Computed values

We ran PBEsol on the ordered Ge0.75Si0.25 (100) surface in No. 12 (film thickness: 19.5 Å, termination: H) and found that its E_surf with the bulk solid and H2 molecules as reference states is 0.325 J/m².

We ran MACE-MPA-0+D3(BJ) (machine-learned potential) on Cd2AsCl in No. 156 (remark: doubtful: it relaxed to a cell whose proportions differ from the given one's by over 8%) and found that its G_H is 3.87 GPa, its E_VRH is 11.15 GPa, its elastic constant C11 is 62.74 GPa, its elastic constant C12 is 56.16 GPa, its elastic constant C13 is 26.72 GPa and its elastic constant C33 is 23.22 GPa.

When Br replacing Te (Br_Te) in PtSeTe in No. 156 (1 out of 9) is calculated with PET-MAD-S 1.6 (machine-learned potential) (remark: doubtful: it relaxed to a cell whose proportions differ from the given one's by over 8%), the substitutional energy is 0.46 eV.

When Fe4Cu2PtNi in Amm2 is calculated with r2SCAN, the mean density of states in a window of roughly ±0.4 eV centred on E_F is 0.675 states/eV per atom, the spin polarization around the Fermi energy is -62.58 %, the largest local spin magnetic moment μ_spin is 2.964 Bohr magnetons and the alloy formation enthalpy from the P-6m2 parent compounds Fe6PtNi and Cu6PtNi is 0.074 meV per atom.

We ran SevenNet-0+D3(BJ) (machine-learned potential) on a neutral vacancy on the O sublattice (V_O) (next to 1 Si and 2 Sn) in ordered Sn0.5Si0.5O2 in No. 65 (biaxial ε_∥ = +1.5% on (001) ≡ {001}_tet, 24 atoms/cell, μ_i from the pure elements) and found that its formation energy E_f is 4.38 eV.

We ran PBE on Bi replacing Te (Bi_Te) (next to 1 Cd and 3 Hg) in CdHg2Te3 in No. 156 (1 out of 12) (remark: doubtful: it includes the strain energy of another functional's geometry) and found that its substitutional energy is 1.45 eV.

When Ni3FePd5Co3 in No. 157 is calculated with PET-OMat-S (machine-learned potential), the E_f is 0.05 eV atom⁻¹.

When a neutral S-on-Sn antisite defect (S_Sn) in TiSnS4 in No. 164 (24-atom supercell, elemental reference states) is calculated with LDA (remark: doubtful: it includes the strain energy of another functional's geometry), the formation energy E_f is 1.88 eV.

When the (100) surface of TiPdSi2 in Pmn21 (5.9 Å film) is calculated with PBEsol, the electron work function is 4.61 eV.

When LaB12 in No. 225 is calculated with PBE, the unit-cell parameter a is 7.621 angstrom, the mass density is 4.032 g cm⁻³, the average nearest-neighbor distance is 1.850 angstrom and the shortest interatomic distance d_min is 1.768 angstrom.

When the ordered Hf0.8Zr0.2C (110) surface in No. 12 (t_film = 12.3 Å) is calculated with r2SCAN, the electron work function is 3.67 eV.

We ran vdW-DF2 on ordered CsAuBr1.5Cl1.5 in No. 42 and found that its hole conductivity effective mass (directional harmonic mean) is 0.307 m0.